DFT results

## niobium tungsten sulfide (NbWS$_4$), atomically thin sheet, isotropic in-plane strain of +3%
DFT (PBE) results
lowest q = 0 optical phonon frequency ν$_{opt}$ (minus sign if imaginary): 122.5 cm-1